Crystal & Case & Functional & Remark & Energy of the transition state less that on the clean surface, both relative to the gas [eV] \\
\hline
the reaction HCHO* → CH2* + O* on Ir(111) precovered with 1.9 hfac per nm² & 1.61 nm² cell, hfac: hexafluoroacetylacetonate & optB88-vdW//rev-vdW-DF2 & the same calculation in rev-vdW-DF2 missed its lab check on clean surfaces' barriers; the clean surface's cell may differ in width & 0.24 \\